Relaxed structures from a DFT study of these cases:
- an O vacancy with added 2 H near the interface of HfO2/SiO2 on Si0.75Ge0.25(001) strained to Si
- an O vacancy near the interface of HfO2/SiO2 on Si0.75Ge0.25(001) strained to Si

They can include metastable forms and reference structures, such as a clean host or a free molecule. Learned potentials proposed many of the starting structures, and made any amorphous part.

A periodic cell (Ge22H6Hf33O129Si100, charge +2), relaxed in r2SCAN:
290
Lattice="10.8885 0 0 0 10.8885 0 1.0626 -0.3853 38.1647" pbc="T T T"
O 2.834 2.734 0.089
O 8.302 8.108 0.147
Si 4.039 3.832 0.229
Si 9.467 9.243 0.214
Si 1.58 1.721 0.318
Si 1.987 7.028 0.293
Si 4.059 9.361 0.296
Si 7.195 6.952 0.405
Si 7.491 1.775 0.486
Si 9.129 3.542 0.495
Si 0.232 8.102 1.511
Ge 2.806 0.027 1.55
Si 8.497 0.021 1.643
Si 5.663 2.737 1.617
Si 3.054 5.472 1.643
Ge 5.573 8.143 1.641
Ge 8.284 5.356 1.744
Ge 0.052 2.714 1.769
Si 4.278 1.338 2.947
Ge 1.542 4.171 3.001
Si 9.793 6.752 2.971
Si 1.504 9.486 2.983
Ge 7.004 9.577 2.978
Si 6.9 4.053 3.147
Si 4.319 6.767 3.121
Si 9.751 1.256 3.186
Si 5.594 -0.001 4.384
Ge 2.913 2.697 4.367
Si 8.329 2.673 4.441
Si 0.184 5.463 4.443
Ge 8.384 8.12 4.357
Si 2.895 8.159 4.383
Si 5.631 5.431 4.53
Si 0.238 10.801 4.488
Si 1.574 1.326 5.821
Si 6.957 1.322 5.766
Si 4.237 4.062 5.801
Si 9.72 4.053 5.795
Si 1.548 6.806 5.767
Si 7.026 6.79 5.838
Si 4.27 9.504 5.784
Si 9.718 9.471 5.794
Si 2.951 -0.004 7.186
Ge 8.329 -0.046 7.157
Ge 5.589 2.668 7.159
Si 11.08 2.688 7.179
Ge 2.883 5.436 7.181
Si 8.394 5.428 7.188
Si 5.639 8.149 7.185
Ge 11.044 8.089 7.187
Si 9.716 1.319 8.54
Ge 6.978 4.071 8.55
Si 4.281 1.32 8.614
Si 1.524 4.058 8.578
Si 9.705 6.741 8.632
Si 4.297 6.771 8.563
Ge 1.546 9.512 8.55
Si 6.984 9.487 8.594
Si 11.012 -0.058 9.922
Si 2.931 2.74 9.926
Si 5.672 -0.019 9.982
Ge 8.332 2.644 9.96
Si 5.61 5.412 9.96
Si 11.074 5.386 9.999
Ge 2.936 8.125 9.971
Si 8.338 8.129 9.973
Si 1.527 1.333 11.146
Si 9.66 4.037 11.323
Si 6.956 6.77 11.309
Si 4.325 9.515 11.32
Si 7.002 1.299 11.444
Si 4.301 4.049 11.382
Si 1.55 6.759 11.363
Si 9.678 9.493 11.379
Ge 2.909 0.065 12.561
Ge 11.015 2.544 12.578
Ge 8.291 5.403 12.72
Si 2.966 5.462 12.725
Si 11.074 8.137 12.715
Si 5.655 2.682 12.81
Ge 5.634 8.133 12.755
Si 8.339 -0.082 12.855
Ge 1.498 4.004 13.873
Si 1.621 9.542 13.958
Si 4.284 1.256 14.121
Si 9.716 6.784 14.073
Si 9.782 1.221 14.189
Si 6.977 4.037 14.231
Si 4.229 6.83 14.206
Ge 6.977 9.468 14.348
Si 2.693 2.535 15.218
Si 10.9 5.169 15.248
Si 8.72 2.911 15.401
Si 3.238 8.662 15.391
Si 0.502 -0.034 15.541
Si 5.835 5.723 15.498
Si 5.018 10.335 15.469
Si 8.214 7.794 15.571
O 9.822 4.06 15.859
O 1.649 1.281 16.027
O 7.073 6.699 15.97
H 0.823 5.787 16.319
O 3.038 3.361 16.57
O 8.213 2.157 16.762
H 5.261 -0.122 16.878
O 5.035 5.46 16.902
O 2.356 8.555 16.863
H 1.87 1.318 16.992
O 8.946 8.142 17.041
Si 1.241 9.521 17.546
O 6.528 3.684 17.971
Si 2.594 3.463 18.127
O 10.099 6.002 18.139
Si 7.857 2.793 18.21
O 1.083 4.063 18.255
Si 5.325 4.712 18.298
Si 9.613 7.509 18.355
O 2.554 1.897 18.581
O 11.034 8.532 18.56
O 9.237 3.554 18.675
O 3.862 4.181 18.83
Si 10.514 4.565 18.844
O 1.889 10.353 18.769
O 7.33 1.664 19.21
O 5.938 5.645 19.459
H 11.114 8.765 19.539
Si 2.045 0.822 19.697
O 8.837 7.727 19.75
O 0.559 1.322 20.081
O 6.627 10.138 20.126
O 9.106 0.337 20.444
Si 7.494 0.608 20.415
O 10.743 4.854 20.391
O 2.963 0.629 20.979
Si 6.419 5.278 20.972
Si 10.316 1.08 21.199
O 7.865 4.614 21.195
Si 9.2 8.05 21.335
O 10.516 8.918 21.343
Hf 6.017 8.889 21.517
O 5.332 4.232 21.601
O 6.459 6.765 21.644
O 3.277 5.787 21.778
O 7.132 1.203 21.855
O 4.161 8.268 21.921
O 10.011 2.472 22.024
Hf 9.725 4.514 22.011
O 9.353 6.676 22.229
O 1.58 7.726 22.221
O 7.947 8.715 22.2
O 2.916 3.161 22.296
Si 3.922 4.411 22.343
O 10.836 0.231 22.475
Si 3.049 7.226 22.469
O 5.325 10.371 22.743
Hf 3.196 1.074 22.948
Hf 0.693 9.239 23.176
O 11.313 4.855 23.278
O 2.533 9.989 23.378
Hf 7.609 6.718 23.501
Hf 6.586 0.886 23.743
O 1.56 1.822 23.772
O 4.925 2.022 23.763
O 6.494 5.09 23.941
O 3.839 4.664 23.987
Hf 10.424 1.541 24.137
O 8.878 4.92 24.07
O 3.369 7.276 24.141
O 5.891 7.704 24.139
O 8.413 2.031 24.163
Hf 1.851 3.845 24.306
Hf 4.418 9.256 24.296
O 11.485 7.86 24.727
Hf 10.444 6.073 24.884
O 8.757 7.507 24.944
O 10.658 10.608 24.88
Hf 5.053 5.981 25.113
O 6.215 10.181 25.053
O 3.701 0.36 25.155
Hf 7.502 3.658 25.154
O 11.023 3.091 25.384
O 1.397 5.511 25.59
O 6.595 1.71 25.718
Hf 4.558 2.236 25.904
O 2.719 3.017 26.006
O 5.588 4.055 26.027
Hf 2.158 7.344 26.145
O 3.717 8.801 26.172
O 6.713 6.296 26.44
O 3.766 6.067 26.627
O 8.595 9.797 26.676
O 9.817 6.027 26.751
Hf 6.801 -0.238 26.942
Hf 10.516 10.438 26.938
O 1.457 0.795 26.98
O 8.004 3.787 27.035
Hf 8.304 7.618 26.951
O 1.273 9.127 26.999
Hf 3.006 10.491 27.062
O 9.924 1.478 27.154
Hf 0.938 2.731 27.309
O 4.699 0.865 27.476
O 6.504 8.808 27.706
Hf 6.515 4.933 28.026
O 1.946 6.919 28.197
O 9.965 7.967 28.179
O 7.276 1.145 28.345
O 10.394 3.932 28.336
O 2.263 3.793 28.439
Hf 8.88 2.512 28.524
O 4.925 3.635 28.52
Hf 3.369 5.488 28.622
O 8.023 6.193 28.678
Hf 9.957 5.867 28.91
O 5.224 6.378 28.975
O 2.762 9.742 29.004
O 10.628 10.354 29.011
Hf 0.831 8.526 29.129
Hf 5.61 1.893 29.361
O 0.925 1.885 29.471
O 7.304 3.493 29.539
Hf 5.765 8.321 29.544
O 5.416 10.481 29.786
O 3.736 1.516 30.023
Hf 2.359 2.977 30.34
O 11.081 6.942 30.253
O 9.285 1.899 30.408
O 2.915 5.113 30.503
O 7.377 8.187 30.52
Hf 10.904 0.503 30.731
Hf 3.617 10.369 30.662
O 9.54 4.684 30.873
O 4.396 8.473 31.024
O 0.908 9.371 31.03
O 5.851 2.524 31.376
Hf 7.933 3.259 31.545
O 1.949 0.871 31.729
O 1.055 3.702 31.782
Si 10.577 4.515 32.097
Si 7.708 8.404 32.089
O 3.502 3.388 32.203
O 7.069 4.938 32.217
O 9.171 7.846 32.349
Hf 11.162 7.881 32.303
O 9.878 0.102 32.409
O 2.392 7.221 32.402
O 7.46 9.957 32.437
Hf 2.517 5.194 32.601
Si 4.83 2.61 32.657
O 7.802 1.71 32.759
O 11.234 5.823 32.764
O 3.206 9.844 32.829
O 6.494 7.597 32.908
O 4.26 1.12 33.005
Si 8.403 0.25 33.056
Si 2.745 0.484 33.123
O 4.715 5.95 33.075
Hf 4.047 7.958 33.119
O 9.751 3.591 33.188
Si 6.366 5.943 33.236
O 5.43 3.32 33.996
O 11.185 8.718 34.095
O 1.916 0.782 34.438
O 2.433 5.181 34.557
O 8.258 0.058 34.677
O 7.169 5.833 34.651
Si 9.969 3.427 34.856
O 3.405 7.591 34.966
O 11.497 2.879 35.198
O 8.779 2.495 35.393
O 9.627 4.903 35.401
O 9.245 7.457 35.398
O 3.478 2.53 35.473
Si 5.105 2.783 35.523
Si 10.745 8.12 35.523
O 6.186 1.552 35.644
Si 1.944 1.954 35.572
Si 8.476 6.045 35.608
Si 2.428 6.424 35.59
Si 7.798 1.227 35.694
O 11.81 6.954 35.869
O 5.435 3.76 36.791
O 10.804 9.18 36.786
O 1.844 1.254 37.032
O 2.832 5.839 37.057
O 7.864 5.952 37.112
O 8.117 0.756 37.199
H 10.691 3.598 37.343
H 5.782 9.554 37.261
O 4.006 7.88 37.984

A periodic cell (Ge22H6Hf33O129Si100, charge +2), relaxed in r2SCAN:
290
Lattice="10.8885 0 0 0 10.8885 0 1.0626 -0.3853 38.1647" pbc="T T T"
O 2.84 2.74 0.086
O 8.309 8.112 0.147
Si 4.042 3.841 0.227
Si 9.47 9.25 0.215
Si 1.585 1.729 0.317
Si 1.991 7.035 0.292
Si 4.064 9.366 0.287
Si 7.2 6.957 0.406
Si 7.496 1.782 0.482
Si 9.136 3.548 0.49
Ge 2.813 0.032 1.541
Si 0.238 8.11 1.507
Si 8.502 0.028 1.639
Si 5.669 2.745 1.611
Si 3.059 5.479 1.641
Ge 5.579 8.15 1.636
Ge 8.292 5.361 1.74
Ge 0.058 2.721 1.766
Si 4.285 1.344 2.937
Ge 1.548 4.178 2.995
Si 9.801 6.757 2.965
Si 1.513 9.492 2.975
Ge 7.011 9.583 2.971
Si 6.907 4.058 3.14
Si 4.327 6.774 3.114
Si 9.758 1.261 3.18
Ge 8.392 8.125 4.348
Si 5.601 0.006 4.374
Ge 2.922 2.702 4.357
Si 8.337 2.678 4.433
Si 0.192 5.468 4.435
Si 2.903 8.165 4.374
Si 5.639 5.436 4.52
Si 0.247 10.806 4.479
Si 1.584 1.331 5.808
Si 6.966 1.326 5.755
Si 4.246 4.066 5.79
Si 9.729 4.057 5.783
Si 1.557 6.812 5.756
Si 7.034 6.794 5.827
Si 4.279 9.51 5.772
Si 9.727 9.476 5.783
Ge 8.338 -0.042 7.144
Ge 5.599 2.672 7.146
Si 2.961 0 7.171
Si 0.202 2.691 7.165
Ge 2.893 5.441 7.168
Si 8.402 5.431 7.173
Ge 11.054 8.094 7.174
Si 5.648 8.154 7.171
Si 9.727 1.322 8.524
Ge 6.989 4.074 8.535
Si 4.307 6.776 8.549
Ge 1.559 9.516 8.533
Si 4.293 1.322 8.598
Si 1.534 4.062 8.56
Si 9.715 6.742 8.614
Si 6.996 9.487 8.579
Si 11.024 -0.057 9.903
Ge 8.345 2.648 9.943
Si 2.945 2.747 9.904
Si 5.625 5.42 9.941
Si 5.682 -0.022 9.963
Si 11.082 5.386 9.979
Ge 2.943 8.128 9.956
Si 8.352 8.129 9.955
Si 1.537 1.341 11.118
Si 9.667 4.044 11.309
Si 1.552 6.76 11.341
Si 6.975 6.769 11.294
Si 4.341 9.51 11.305
Si 7.018 1.294 11.417
Si 4.313 4.059 11.356
Si 9.696 9.489 11.359
Ge 2.923 0.076 12.526
Ge 11.03 2.553 12.554
Ge 8.307 5.41 12.719
Si 2.973 5.472 12.697
Ge 5.656 8.128 12.741
Si 11.076 8.124 12.706
Si 8.355 -0.091 12.825
Si 5.676 2.691 12.767
Ge 1.506 4.022 13.848
Si 1.649 9.528 13.915
Si 4.311 1.273 14.07
Si 9.718 6.789 14.096
Si 9.792 1.22 14.151
Si 6.989 4.024 14.209
Si 4.242 6.822 14.185
Ge 7.016 9.456 14.325
Si 2.713 2.541 15.16
Si 10.908 5.163 15.248
Si 3.321 8.709 15.328
Si 8.73 2.896 15.381
Si 5.077 10.37 15.407
Si 0.53 -0.027 15.473
Si 5.815 5.68 15.481
Si 8.191 7.774 15.605
O 9.837 4.039 15.84
O 1.67 1.275 15.948
O 7.033 6.677 15.928
H 0.835 5.762 16.327
O 3.03 3.326 16.545
O 8.227 2.131 16.735
H 5.285 -0.095 16.824
O 2.513 8.684 16.832
H 1.875 1.313 16.915
O 5.034 5.377 16.89
O 8.822 8.103 17.093
Si 1.188 9.42 17.414
O 6.512 3.587 17.98
Si 2.573 3.417 18.092
O 10.066 5.974 18.142
Si 7.874 2.739 18.198
O 1.074 4.019 18.248
O 11.121 8.401 18.201
Si 5.322 4.631 18.29
Si 9.721 7.545 18.325
O 2.501 1.807 18.507
O 9.237 3.521 18.66
O 3.854 4.082 18.819
Si 10.497 4.553 18.831
O 1.891 10.212 18.921
O 7.405 1.582 19.192
O 5.923 5.57 19.448
H 2.02 9.497 19.575
Si 2.019 0.885 19.747
O 9.015 7.809 19.766
O 11.401 1.329 20.046
O 6.629 10.12 20.164
O 10.745 4.805 20.385
Si 7.498 0.585 20.453
O 9.106 0.304 20.582
O 2.944 0.649 20.995
Si 6.4 5.237 20.972
Si 10.335 1.087 21.248
O 7.847 4.572 21.205
Si 9.211 8.061 21.373
Hf 5.984 8.858 21.529
O 5.295 4.212 21.606
O 6.426 6.725 21.631
O 10.41 9.014 21.672
O 3.227 5.784 21.789
O 4.112 8.248 21.773
O 7.074 1.235 21.854
Hf 9.719 4.527 22.007
O 10.011 2.479 22.058
O 9.338 6.644 22.209
O 1.561 7.772 22.238
O 7.893 8.645 22.212
O 2.884 3.16 22.309
Si 3.888 4.413 22.345
Si 3.028 7.248 22.445
O 11.02 0.33 22.496
O 5.314 10.355 22.764
Hf 3.189 1.086 23.011
O 11.306 4.856 23.297
Hf 0.696 9.273 23.271
O 2.59 9.999 23.408
Hf 7.606 6.722 23.481
Hf 6.57 0.893 23.75
O 4.91 2.032 23.791
O 1.599 1.849 23.887
O 6.484 5.097 23.937
O 3.826 4.676 23.991
O 8.87 4.916 24.079
O 3.379 7.311 24.119
O 5.879 7.721 24.104
Hf 10.436 1.58 24.156
O 8.409 2.021 24.173
Hf 1.854 3.874 24.343
Hf 4.423 9.281 24.346
O 11.482 7.86 24.782
Hf 10.433 6.071 24.899
O 8.752 7.503 24.94
O 10.647 10.632 24.888
Hf 7.499 3.664 25.147
Hf 5.047 5.997 25.098
O 6.219 10.189 25.074
O 3.709 0.383 25.203
O 11.007 3.122 25.414
O 1.392 5.524 25.618
O 6.587 1.719 25.732
Hf 4.559 2.262 25.957
O 5.592 4.079 26.023
O 2.723 3.05 26.053
Hf 2.156 7.355 26.168
O 3.714 8.811 26.209
O 6.699 6.323 26.436
O 3.766 6.076 26.625
O 8.598 9.803 26.683
O 9.802 6.033 26.763
Hf 8.3 7.624 26.948
Hf 6.807 -0.226 26.957
O 1.454 0.81 26.994
O 7.999 3.798 27.032
O 1.27 9.146 27.021
Hf 10.512 10.454 26.956
Hf 3.001 10.506 27.096
O 9.92 1.491 27.17
Hf 0.933 2.747 27.33
O 4.705 0.869 27.51
O 6.505 8.821 27.719
Hf 6.505 4.942 28.008
O 1.95 6.936 28.215
O 9.96 7.972 28.191
O 7.281 1.153 28.361
O 10.386 3.948 28.351
Hf 8.873 2.53 28.532
O 4.922 3.617 28.481
O 2.249 3.811 28.467
Hf 3.363 5.499 28.628
O 8.007 6.204 28.674
Hf 9.94 5.88 28.923
O 5.219 6.378 28.978
O 2.751 9.758 29.034
O 10.616 10.365 29.022
Hf 0.819 8.537 29.145
Hf 5.61 1.899 29.367
O 0.921 1.894 29.481
O 7.29 3.507 29.542
Hf 5.766 8.319 29.551
O 5.424 10.485 29.803
O 3.736 1.526 30.035
O 11.076 6.948 30.264
O 9.279 1.918 30.417
Hf 2.356 2.983 30.355
O 2.941 5.116 30.516
O 7.375 8.183 30.532
Hf 10.896 0.515 30.743
Hf 3.631 10.38 30.679
O 9.525 4.702 30.882
O 4.397 8.476 31.031
O 0.881 9.382 31.045
O 5.837 2.546 31.38
Hf 7.92 3.273 31.55
O 1.941 0.88 31.738
O 1.044 3.722 31.778
Si 10.565 4.529 32.102
Si 7.699 8.412 32.1
O 3.482 3.388 32.227
O 7.064 4.953 32.223
Hf 11.151 7.888 32.315
O 9.867 0.121 32.419
O 2.384 7.23 32.406
O 9.162 7.855 32.367
O 7.452 9.968 32.435
Hf 2.507 5.203 32.605
Si 4.821 2.618 32.664
O 7.784 1.721 32.761
O 11.223 5.832 32.777
O 3.201 9.851 32.834
O 6.485 7.61 32.922
O 4.259 1.122 33.005
Si 8.389 0.262 33.058
Si 2.74 0.491 33.129
O 4.71 5.957 33.085
Hf 4.041 7.963 33.125
O 9.744 3.596 33.19
Si 6.359 5.953 33.245
O 5.427 3.327 34.001
O 11.184 8.73 34.103
O 1.915 0.787 34.446
O 2.428 5.188 34.561
O 8.243 0.066 34.678
O 7.166 5.841 34.658
Si 9.964 3.432 34.858
O 3.399 7.599 34.971
O 11.492 2.885 35.197
O 8.774 2.501 35.395
O 9.624 4.91 35.402
O 9.243 7.464 35.403
O 3.474 2.54 35.475
Si 5.101 2.794 35.527
Si 10.742 8.129 35.529
Si 1.941 1.963 35.574
Si 8.474 6.052 35.611
Si 2.423 6.431 35.594
Si 7.792 1.234 35.698
O 6.18 1.561 35.653
O 11.806 6.962 35.876
O 5.433 3.775 36.791
O 10.804 9.191 36.788
O 1.843 1.264 37.034
O 2.831 5.843 37.059
O 7.865 5.957 37.115
O 8.117 0.759 37.199
H 10.699 3.605 37.339
H 5.788 9.557 37.252
O 4.013 7.883 37.978

A periodic cell (Ge22H6Hf33O129Si100, charge +2), relaxed in r2SCAN:
290
Lattice="10.8885 0 0 0 10.8885 0 1.0626 -0.3853 38.1647" pbc="T T T"
O 2.842 2.723 0.081
O 8.31 8.095 0.143
Si 4.042 3.825 0.227
Si 9.471 9.233 0.214
Si 1.587 1.712 0.314
Si 1.991 7.017 0.289
Si 4.065 9.348 0.282
Si 7.202 6.939 0.405
Si 7.498 1.765 0.474
Si 9.137 3.532 0.483
Ge 2.814 0.014 1.537
Si 0.238 8.093 1.504
Si 8.501 0.012 1.634
Si 5.671 2.728 1.605
Si 3.058 5.463 1.639
Ge 5.579 8.133 1.631
Ge 8.294 5.343 1.737
Ge 0.058 2.705 1.76
Si 4.286 1.327 2.932
Ge 1.548 4.161 2.992
Si 9.802 6.74 2.961
Si 1.513 9.475 2.971
Ge 7.011 9.567 2.966
Si 6.908 4.04 3.136
Si 4.327 6.758 3.11
Si 9.758 1.245 3.174
Ge 8.393 8.109 4.343
Si 5.602 -0.01 4.369
Ge 2.922 2.684 4.352
Si 8.337 2.661 4.428
Si 0.192 5.452 4.432
Si 2.903 8.148 4.37
Si 5.639 5.42 4.514
Si 0.246 10.79 4.472
Si 1.583 1.314 5.801
Si 6.966 1.31 5.752
Si 4.246 4.049 5.784
Si 9.728 4.04 5.779
Si 1.557 6.795 5.753
Si 7.034 6.778 5.82
Si 4.28 9.493 5.766
Si 9.728 9.461 5.777
Ge 8.34 -0.057 7.139
Ge 5.599 2.658 7.142
Si 2.961 -0.016 7.163
Si 0.201 2.674 7.16
Ge 2.891 5.421 7.163
Si 8.402 5.416 7.166
Si 5.649 8.138 7.165
Ge 11.055 8.081 7.17
Si 9.728 1.306 8.521
Ge 6.993 4.058 8.531
Si 4.307 6.758 8.539
Ge 1.56 9.503 8.53
Si 4.288 1.308 8.588
Si 1.533 4.042 8.557
Si 9.715 6.727 8.606
Si 6.996 9.473 8.572
Si 11.03 -0.067 9.901
Ge 8.349 2.634 9.943
Si 2.939 2.722 9.904
Si 5.622 5.401 9.934
Ge 2.945 8.108 9.946
Si 8.354 8.116 9.948
Si 5.681 -0.03 9.951
Si 11.076 5.368 9.97
Si 1.53 1.329 11.135
Si 4.312 4.037 11.347
Si 9.672 4.028 11.312
Si 1.551 6.739 11.325
Si 6.978 6.748 11.28
Si 4.333 9.504 11.287
Si 7.009 1.286 11.408
Si 9.7 9.478 11.35
Ge 2.929 0.059 12.532
Ge 11.041 2.562 12.578
Si 2.95 5.43 12.68
Ge 8.301 5.391 12.714
Ge 5.67 8.137 12.715
Si 11.075 8.097 12.689
Si 8.358 -0.091 12.804
Si 5.668 2.674 12.771
Ge 1.553 3.978 13.898
Si 1.621 9.509 13.912
Si 9.776 1.212 14.143
Si 4.287 1.283 14.08
Si 4.269 6.77 14.122
Si 9.728 6.761 14.078
Si 6.987 4.007 14.212
Ge 7.042 9.446 14.306
Si 10.921 5.141 15.234
Si 3.407 8.711 15.158
Si 2.653 2.436 15.261
Si 0.601 0.08 15.429
Si 8.729 2.887 15.391
Si 5.115 10.386 15.379
Si 5.833 5.681 15.473
Si 8.22 7.766 15.582
O 9.833 4.037 15.836
O 1.626 1.284 15.865
O 7.05 6.682 15.906
H 0.824 5.774 16.316
O 3.083 3.281 16.581
H 5.266 -0.165 16.824
O 8.216 2.137 16.752
O 5.028 5.46 16.885
O 2.504 8.689 16.89
O 8.852 8.097 17.072
H 2.827 7.996 17.488
Si 1.081 9.572 17.464
O 6.507 3.649 17.939
Si 2.601 3.391 18.115
O 10.108 5.981 18.142
Si 7.854 2.781 18.2
O 1.083 3.991 18.233
O 11.132 8.419 18.21
Si 5.315 4.687 18.277
Si 9.728 7.54 18.318
O 2.651 1.873 18.712
O 9.226 3.548 18.661
O 3.842 4.19 18.806
Si 10.522 4.541 18.819
O 1.798 10.258 18.983
O 7.345 1.663 19.225
O 5.944 5.618 19.432
O 9.013 7.814 19.75
H 1.621 9.587 19.677
Si 2.041 0.948 19.845
O 11.417 1.404 20.11
O 6.621 10.17 20.178
O 10.771 4.804 20.373
O 9.1 0.38 20.538
Si 7.484 0.643 20.465
Si 6.411 5.294 20.96
O 2.901 0.604 21.115
O 7.861 4.64 21.21
Si 10.31 1.14 21.265
Si 9.238 8.101 21.351
O 5.306 4.27 21.596
O 6.439 6.787 21.611
Hf 5.998 8.919 21.562
O 10.459 9.048 21.586
O 3.23 5.824 21.779
O 4.131 8.289 21.788
O 7.09 1.252 21.89
Hf 9.742 4.57 21.997
O 9.99 2.524 22.09
O 9.373 6.694 22.208
O 1.58 7.826 22.222
O 7.929 8.694 22.2
O 2.909 3.191 22.34
Si 3.902 4.458 22.346
Si 3.04 7.286 22.441
O 10.934 0.348 22.524
O 5.281 10.418 22.786
Hf 3.226 1.124 23.092
O 11.321 4.885 23.299
Hf 0.694 9.312 23.257
Hf 7.622 6.761 23.458
O 2.574 10.026 23.485
Hf 6.546 0.937 23.787
O 4.936 2.099 23.835
O 1.581 1.873 23.881
O 6.492 5.155 23.917
O 3.83 4.745 23.983
O 8.877 4.937 24.067
O 3.377 7.349 24.12
O 5.888 7.763 24.084
Hf 10.423 1.613 24.177
O 8.394 2.053 24.198
Hf 1.881 3.891 24.339
Hf 4.425 9.315 24.359
O 11.473 7.875 24.752
O 10.65 -0.231 24.899
Hf 10.435 6.079 24.899
O 8.749 7.505 24.946
Hf 7.498 3.7 25.116
Hf 5.053 6.045 25.09
O 6.24 10.194 25.071
O 3.741 0.423 25.251
O 11.021 3.165 25.422
O 1.398 5.548 25.619
O 6.583 1.728 25.79
O 2.745 3.062 26.04
O 5.611 4.14 25.978
Hf 2.143 7.386 26.126
Hf 4.616 2.321 26.179
O 3.718 8.809 26.214
O 6.693 6.333 26.445
O 3.757 6.097 26.627
O 8.611 9.776 26.693
O 9.812 6.049 26.771
Hf 10.504 10.477 26.947
Hf 6.8 -0.249 26.96
O 1.472 0.829 27.013
O 8.013 3.797 27.01
Hf 8.297 7.615 26.955
O 1.246 9.152 27.013
O 9.937 1.518 27.145
Hf 3.006 10.498 27.096
Hf 0.956 2.764 27.317
O 4.777 0.693 27.563
O 6.5 8.797 27.744
Hf 6.489 4.884 27.962
O 5.041 3.269 28.198
O 1.9 6.965 28.198
O 9.921 7.958 28.247
O 7.36 1.076 28.387
O 10.409 3.957 28.355
Hf 8.882 2.535 28.52
O 2.323 3.805 28.454
Hf 3.27 5.577 28.617
O 7.982 6.156 28.663
Hf 9.921 5.878 28.939
O 5.191 6.278 28.974
O 2.745 9.731 29.033
O 10.607 10.382 29.022
Hf 11.672 8.551 29.151
Hf 5.672 1.742 29.406
O 0.938 1.907 29.481
O 7.273 3.475 29.532
Hf 5.763 8.245 29.554
O 5.453 10.443 29.881
O 3.749 1.488 30.027
O 11.088 6.937 30.273
O 9.294 1.935 30.411
Hf 2.385 2.967 30.351
O 2.958 5.1 30.512
O 7.361 8.119 30.545
Hf 10.899 0.529 30.742
Hf 3.619 10.344 30.68
O 9.519 4.702 30.882
O 4.374 8.419 31.009
O 0.869 9.381 31.05
O 5.83 2.542 31.378
Hf 7.915 3.271 31.538
O 1.954 0.866 31.737
O 1.048 3.714 31.758
Si 10.567 4.513 32.094
Si 7.699 8.39 32.106
O 3.479 3.368 32.234
O 7.065 4.95 32.219
Hf 11.153 7.873 32.315
O 9.87 0.128 32.414
O 2.38 7.214 32.413
O 9.162 7.836 32.371
O 7.463 9.953 32.411
Hf 2.502 5.187 32.603
O 7.777 1.708 32.738
Si 4.824 2.607 32.669
O 11.224 5.813 32.778
O 3.215 9.835 32.825
O 6.481 7.602 32.941
Si 8.387 0.254 33.044
O 4.27 1.11 33.019
Si 2.753 0.477 33.129
O 4.711 5.94 33.084
Hf 4.043 7.941 33.127
O 9.75 3.576 33.18
Si 6.359 5.94 33.251
O 5.43 3.321 34.002
O 11.183 8.718 34.103
O 1.923 0.765 34.444
O 2.431 5.171 34.557
O 8.23 0.053 34.662
O 7.168 5.821 34.66
Si 9.968 3.413 34.849
O 3.402 7.581 34.97
O 11.495 2.864 35.188
O 8.775 2.483 35.381
O 9.628 4.891 35.394
O 9.245 7.446 35.401
O 3.475 2.527 35.472
Si 5.101 2.783 35.527
Si 10.743 8.113 35.527
Si 1.943 1.944 35.571
Si 8.479 6.032 35.61
Si 2.424 6.413 35.592
Si 7.79 1.22 35.69
O 6.179 1.55 35.651
O 11.807 6.945 35.87
O 5.433 3.764 36.79
O 10.806 9.174 36.786
O 1.845 1.246 37.03
O 2.83 5.824 37.056
O 7.872 5.934 37.114
O 8.121 0.742 37.189
H 5.787 9.538 37.245
H 10.699 3.589 37.333
O 4.013 7.865 37.973
